{"compound": "gas-phase ligand exchange between NbI5 and Si2H6 to form NbHI4 and SiH3SiH2I", "method": "transition-state theory with Eckart tunneling on r²SCAN-D4//ωB97X-D3(BJ)", "remark": "not checked against measurements", "log10 rate constant (cm3 molecule-1 s-1, 100 °C, high-P limit)": -23.8, "log10 rate constant (cm3 molecule-1 s-1, 200 °C, high-P limit)": -22.0, "log10 rate constant (cm3 molecule-1 s-1, 300 °C, high-P limit)": -20.7, "log10 rate constant (cm3 molecule-1 s-1, 400 °C, high-P limit)": -19.8}
{"compound": "the gas-phase protolysis WH2Cp2 + HCOOH → WH(HCOO)Cp2 + H2", "method": "transition-state theory with Eckart tunneling on PW6B95-D3(BJ)//ωB97X-D3(BJ)", "remark": "the same calculation in ωB97M-V missed its lab check on rates", "log10 rate constant (cm3 molecule-1 s-1, 100 °C, high-P limit)": -33.9, "log10 rate constant (cm3 molecule-1 s-1, 200 °C, high-P limit)": -29.7, "log10 rate constant (cm3 molecule-1 s-1, 300 °C, high-P limit)": -26.9, "log10 rate constant (cm3 molecule-1 s-1, 400 °C, high-P limit)": -24.9}